Computed values

Mg3Ag4Zn2 in C2/m; r²SCAN; density of states at the Fermi level: 0.24 per eV per atom
YbCuGa3 in C2/m; r²SCAN; density of states at the Fermi level: 0.49 per eV per atom
Ti2Ni5Rh in Pbam; r²SCAN; density of states at the Fermi level: 0.52 per eV per atom
Cu8O8(NO3) in Fmm2; r²SCAN; density of states at the Fermi level: 0.13 per eV per atom
Hf2Fe2Ge2C in C2/m; r²SCAN; density of states at the Fermi level: 0.27 per eV per atom
La3MnS6 in Cmc2_1; r2SCAN+rVV10; density of states at the Fermi level: 0.23 per eV per atom
Ba2Ag2Zn3 in C2/m; r²SCAN; density of states at the Fermi level: 0.61 per eV per atom
Ca4Mg in C2/m; r²SCAN; density of states at the Fermi level: 1.02 per eV per atom